Calculated properties

[r²SCAN] Mn3Sc2 (Cmce): formation energy = 0.03 eV per atom
[r2SCAN+rVV10] Tl5PS4F2 (Amm2): formation energy = -0.91 eV per atom
[r²SCAN] Cs4Ca3H10 (I4/mmm): formation energy = -0.48 eV per atom
[r²SCAN] GaScY2N (P4/mmm): formation energy = -1.16 eV per atom
[r²SCAN] dicobalt arsenide (Fm-3m): formation energy = 0.02 eV per atom [experiment: Co2As (phase not stated): formation enthalpy -13.5 kcal/mol (298 K)]
[r²SCAN] Sn3Au7Y3 (P63/m): formation energy = -0.70 eV per atom
[r2SCAN+rVV10] Ba2KO (Cmme): formation energy = -1.39 eV per atom
[r2SCAN+rVV10] InBa4Sb4 (P42/nmc): formation energy = -1.09 eV per atom
[r²SCAN] Ag2Pd3Y2 (C2/m): formation energy = -0.63 eV per atom
[r²SCAN] Hf3NiGa2Al3 (P-62m): formation energy = -0.60 eV per atom
[r²SCAN] PbSbO2At (Cmcm): formation energy = -1.15 eV per atom
[r²SCAN] Ni6Dy3Si2 (Im-3m): formation energy = -0.67 eV per atom
[r²SCAN] Al2Zn3Mg (C2/c): formation energy = 0.03 eV per atom
[r²SCAN] Y3SbO7 (P-1): formation energy = -3.24 eV per atom
[r2SCAN+U] V5MnO12 (C2): formation energy = -2.36 eV per atom
[r²SCAN] SnGa2Ir (Cmcm): formation energy = -0.26 eV per atom
[r2SCAN+rVV10] La6Bi5Se (C2/m): formation energy = -1.46 eV per atom
[r²SCAN] Mg8IrGa2 (C2/m): formation energy = -0.20 eV per atom
[r²SCAN] Pt4CoSc5 (P4/mmm): formation energy = -1.12 eV per atom
[r²SCAN] L12 Ag3Mg (Pm-3m): formation energy = -0.12 eV per atom
[r2SCAN+rVV10] VK4P2S9 (Pna21): formation energy = -1.08 eV per atom
[r2SCAN+rVV10] ScCuFr2Cl6 (Fm-3m): formation energy = -2.10 eV per atom
[r2SCAN+rVV10] NpI2F (R3m): formation energy = -2.39 eV per atom
[r²SCAN] Rh3NiSc2 (R-3m): formation energy = -0.70 eV per atom